Simulation summary

Formula  Symmetry  System  Theory  Remark  Result  experiment
Ga2Se5  I4/m, tetragonal  Si-for-Ga substitution, substitution level 1/8  r2SCAN meta-GGA  -  computed largest spacing between adjacent energy levels near the Fermi level 1.787 eV; computed E_gap (HOMO-LUMO) 0.000 eV  -
KAuSe  Cmcm  Hg substituting for Au, 1 in 8  HSE06 hybrid DFT  doubtful  computed largest spacing between adjacent energy levels near the Fermi level 0.771 eV  -
Ga3Al5As7Sb  Cm, monoclinic  Si-for-Ga substitution (site 2 of 3), substitution level 1/6  r2SCAN+D3(BJ)  -  computed largest spacing between adjacent energy levels near the Fermi level 1.109 eV; computed E_gap (HOMO-LUMO) 0.000 eV  -
moissanite-6H (carborundum)  -  Pd-for-Si substitution (site 3 of 3), substitution level 1/24  HISS  doubtful  computed largest spacing between adjacent energy levels near the Fermi level 0.826 eV  undoped SiC (6H, P63mc): band gap = 3.0 eV (indirect)
NaAcPb2S4  I4/mmm  Ca substituting for Na, 1 in 4  HSE06 hybrid DFT  -  computed largest spacing between adjacent energy levels near the Fermi level 1.346 eV; computed E_gap (HOMO-LUMO) 0.000 eV  -
RbKHgTe  F-43m  -  HSE06 hybrid DFT  -  computed largest spacing between adjacent energy levels near the Fermi level 2.457 eV; computed E_gap (HOMO-LUMO) 2.457 eV  -
W3MoSe6Te2  Pmm2, orthorhombic  I-for-Te substitution, substitution level 1/4  optB88-vdW  -  computed largest spacing between adjacent energy levels near the Fermi level 0.482 eV; computed E_gap (HOMO-LUMO) 0.000 eV  -
CaBi2ZrO6  R3, rhombohedral  neutral vacant Bi site (site 1 of 2), 30-atom supercell  DFT-LDA  -  computed largest spacing between adjacent energy levels near the Fermi level 1.517 eV; computed E_gap (HOMO-LUMO) 0.051 eV  -